Calculated properties

When CaCo2O6 (space group P-31m) is calculated with HSE12s, the computed energy band gap is 0.0 eV. We ran PET-OMAD-S (machine-learned potential) on ScSb3SeTe5 (space group R3m) (remark: doubtful: it includes the strain energy of another functional's geometry) and found that its ΔHf is -0.4 eV/atom. We ran DFT-PBEsol on Zr4PtCu (space group Cmmm, #65) and found that its vL (polycrystal) is 4.648 km s⁻¹, its transverse elastic wave velocity in the polycrystal is 2.233 km s⁻¹ and its Debye temperature ΘD from the average sound velocity is 279.4 K. We ran DFT-PBEsol on Na2MgZnB2N4 (space group C222, #21) (remark: doubtful: the cell and its end members may not have kept one structure) and found that its mixing energy relative to NaMgBN2 and NaZnBN2 in the I-4m2 structure is 0.326 meV per atom. We ran PET-OMat-S (machine-learned potential) on AlGaN2 (space group P-4m2, #115) (4/4 SL) and found that its average lattice thermal conductivity at 300 K is 90.31 W m⁻¹ K⁻¹, its lattice thermal conductivity κ⊥ (normal to c) at 300 K is 110.5 W m⁻¹ K⁻¹, its lattice thermal conductivity parallel to c (300 K) is 49.84 W m⁻¹ K⁻¹ and its average κL at 300 K (isotopically pure) is 98.50 W m⁻¹ K⁻¹. When RbBe3ZnPAs2 (space group Pmm2) is calculated with DFT-PBEsol, the directional harmonic mean hole mass ⟨1/mh*⟩⁻¹ is 0.255 m₀. When MnCo2Pb (space group Fm-3m) is calculated with DFT-HSE06 (remark: doubtful), the G_VRH is 40.33 GPa, the VRH-averaged elastic modulus E is 99.97 GPa, the stiffness matrix element C11 is 94.37 GPa, the stiffness matrix element C12 is 48.76 GPa, the stiffness matrix element C44 is 59.05 GPa and the Poisson's ratio (Voigt–Reuss–Hill average) is 0.239. When VNi2Al3 (space group P4/mmm, #123) is calculated with PET-OMat-S (machine-learned potential), the G_VRH is 74.19 GPa, the VRH-averaged elastic modulus E is 191.2 GPa, the stiffness matrix element C11 is 234.0 GPa, the stiffness matrix element C12 is 88.47 GPa, the stiffness matrix element C13 is 133.2 GPa and the stiffness matrix element C33 is 179.3 GPa. We ran N12 on CsK2F3 (space group P-3m1, #164) (remark: doubtful) and found that its directional harmonic mean hole mass ⟨1/mh*⟩⁻¹ is 4.786 m₀. When Co3NiMn4 (space group Im-3m, #229) is calculated with HSEsol, the computed energy band gap is 0.0 eV. We ran SCAN on InYAl4 (space group P-3m1, #164) and found that its V/N is 20 A^3/atom. We ran DFT-HSE06 on Ag2TeS (space group Cmc21, #36) and found that its computed energy band gap is 0.0 eV. When Ba2CaSe3 (space group P-3m1, #164) is calculated with DFT-r2SCAN, the crystal density is 4.627 g/cm3, the average distance from each atom to its closest neighbor is 3.176 Å, the a is 4.528 Å, the c-axis lattice parameter is 11.15 Å and the average distance from the Se site to its 6 nearest neighbors is 3.211 Å. When TiIr3 (space group P63/mmc, #194) is calculated with MACE-MPA-0 (machine-learned potential) (remark: without LO-TO splitting), the ω_max(Γ) is 199 cm⁻¹. We ran SCAN on IrCu2Ga (space group P4/mmm, #123) and found that its density of states N(E) averaged over approximately EF ± 0.2 eV is 0.294 states/eV per atom and its average Fermi velocity is 6.372 10⁵ m/s. When CaScCu2Pb2 (space group P-3m1) is calculated with PET-OMat-S (machine-learned potential), the V/N is 22 A^3/atom. We ran DFT-PBEsol on In5As4Sb (space group Imm2, #44) (remark: without LO-TO splitting) and found that its ω_max(Γ) is 218 cm⁻¹. We ran DFT-PBEsol on Ni2CuIn (space group P4/mmm, #123) (at the lattice parameters of Pd2CuIn) and found that its density of states N(E) averaged over approximately EF ± 0.2 eV is 0.435 states/eV per atom, its average Fermi velocity is 3.759 10⁵ m/s and its maximum atom-resolved spin moment is 0.000 Bohr magnetons. When Nb4Pt (space group Fmmm) is calculated with DFT (LDA), the density of states N(E) averaged over approximately EF ± 0.4 eV is 1.021 states/eV per atom. When NbVW2 (space group Fm-3m) is calculated with PBEsol+SOC, the density of states N(E) averaged over approximately EF ± 0.2 eV is 0.736 states/eV per atom. We ran r2SCAN+D3(BJ) on RbKTl2S2 (space group Pm, #6) and found that its max. Γ phonon freq. (computed cell) is 228.1 cm⁻¹. We ran N12-SX on HfPtZn4 (space group P6/mmm) and found that its computed energy band gap is 0.0 eV. We ran DFT-HSE06 on LaCuSe2 (space group C2/m, #12) and found that its computed energy band gap is 2.3 eV. When SrRhGa (space group P4/nmm) (-1.5% biaxial strain in the (001) plane) is calculated with AM05, the density of states N(E) averaged over approximately EF ± 0.2 eV is 0.358 states/eV per atom, the total energy per atom referenced to zero strain is 4.085 meV per atom and the avg. in-plane stress (+ = tension) is -1.752 GPa.